A Ga-for-Mo substitution (GaMo) in scheelite-type strontium molybdate (1/4 substitution) was studied in PBEsol, where its calculated widest band gap in the vicinity of the Fermi level equals 3.024 eV and its calculated electronic gap between occupied and empty levels equals 0.000 eV.

tetragonal Ca2MnPd3As4 (#115) was studied in PBEsol, where its average DOS within approximately ±0.4 eV of the Fermi level equals 0.421 states/eV per atom, its spin polarization P close to the Fermi level equals 4.25 % and its maximum atom-resolved spin moment equals 3.426 μB.